The reaction O-H* + HfCp(NMe2)3 → O-Hf(C5H5)(NMe2)2* + HNMe2 (HfCp(NMe2)3 = (cyclopentadienyl)tris(dimethylamido)hafnium) at a full inhibitor layer of isopropanol (bound by iPrOH + OH* → C3H7O* + H2O; 5.0 per nm²), less one molecule per cell, on amorphous HfO2 with 6.7 OH per nm² (1.19 nm² cell, gas at 10 Pa) was studied in transition-state theory on ωB97M-V//r2SCAN+rVV10 (remark: not checked against measurements; from a constrained structure, not a true saddle; one patch of a glass that a learned potential made; the final products' energy is unknown; with estimated vibrations), where its log10 of the net turnover frequency in s⁻¹ at 150 °C, neglecting competing reactions equals -48.6, its log10 of the net turnover frequency in s⁻¹ at 250 °C, neglecting competing reactions equals -40.7 and its log10 of the net turnover frequency in s⁻¹ at 350 °C, neglecting competing reactions equals -35.3. The reaction Ru(tmm)(CO)3 → Ru(tmm)(CO)2* + CO (Ru(tmm)(CO)3 = tricarbonyl(trimethylenemethane)ruthenium) at a full inhibitor layer of bis(dimethylamino)dimethylsilane (bound by SiMe2(NMe2)2 + H* → SiC4H12N* + C2H7N; 1.4 per nm²), less one molecule per cell, on Cu2O(100) with 5.6 bridging OH per nm² (a model of copper's native oxide) (1.43 nm² cell, gas at 10 Pa) was studied in transition-state theory on r2SCAN+rVV10 (remark: not checked against measurements; an unconfirmed saddle; with estimated vibrations), where its log10 of the net turnover frequency in s⁻¹ at 150 °C, neglecting competing reactions equals -6.9, its log10 of the net turnover frequency in s⁻¹ at 250 °C, neglecting competing reactions equals -5.7 and its log10 of the net turnover frequency in s⁻¹ at 350 °C, neglecting competing reactions equals -4.9.